AlPO4 (space group No. 63), v_O^× defect (3-fold site), 48-atom cell, from the pure elements
functional: GGA-PBEsol
formation energy E_f: 5.46 eV

V2MnGeN (space group I4/mcm)
functional: HSE06 hybrid DFT
remark: doubtful
largest single-site spin moment (m_max): 3.706 μ_B

Hf2WSi3C6 (space group No. 156), v_C^× defect (site 3 of 6), 36-atom cell, from the pure elements
functional: r2SCAN meta-GGA
formation energy E_f: 1.95 eV

PtCo3 (space group No. 69)
functional: EAM (force field)
bulk modulus: 195 GPa

CaLaFe2O6 (space group No. 31)
functional: r²SCAN+rVV10
density of states within about 0.4 eV of the Fermi energy: 0.219 states/eV per atom
DOS spin polarization near E_F: 2.42 %
largest single-site spin moment (m_max): 3.647 μ_B

Cs6KNaS4 (space group No. 121)
functional: PET-MAD-S 1.6 (machine-learned potential)
remark: doubtful: the cell and its end members may not have kept one structure
energy of mixing ΔE_mix (reference states: Cs3KS2 and Cs3NaS2, both in space group P-4m2): -1.199 meV per atom

KSnH(010) (space group No. 11), 13.7 Å film
functional: HLE16
E_vac − E_VBM: 3.16 eV

Ba3Nb2SnO9 (space group P-3m1)
functional: r2SCAN meta-GGA
density of states within about 0.4 eV of the Fermi energy: 0.291 states/eV per atom
energy of mixing ΔE_mix (reference states: BaSnO3 and BaNbO3, both in space group Pm-3m): 42.30 meV per atom

AgCu7 (space group No. 10), Cd_Cu defect (site 5 of 5), 1 in 28
functional: r²SCAN+D3(BJ)-ATM
density of states within about 0.4 eV of the Fermi energy: 0.284 states/eV per atom

Cs2GaH4Cl (space group No. 123)
functional: r2SCAN meta-GGA
volume: 27.1 Å³/atom

GeO (space group No. 44), freestanding sheet, 1 layer
functional: DFT-LDA
effective mass of electrons: 0.69 m0

MgAgZn2 (space group No. 139)
functional: HSE12
density of states within about 0.4 eV of the Fermi energy: 0.230 states/eV per atom

CdSe(100) (space group No. 59), 8.6 Å film
functional: GGA-PBEsol
E_vac − E_VBM: 5.81 eV
measured: CdSe (P63mc): ionisation energy 6.65 eV

Pt5Se6Te4 (space group P3m1), S substituting for Se (site 4 of 6), 1 in 18
functional: rev-vdW-DF2
density of states within about 0.4 eV of the Fermi energy: 0.319 states/eV per atom

AsTe2, film with its surfaces parallel to the (0001) planes, about 11 Å thick
functional: GGA-PBEsol
density of states within about 0.2 eV of the Fermi energy: 1.125 states/eV per atom

NbNi14Zn (space group No. 123), Ru_Ni defect (site 4 of 5), 1 in 28
functional: MS-B86bl
density of states within about 0.4 eV of the Fermi energy: 0.944 states/eV per atom
DOS spin polarization near E_F: -52.48 %
total magnetization of the cell: 14.59 μ_B
largest single-site spin moment (m_max): 0.912 μ_B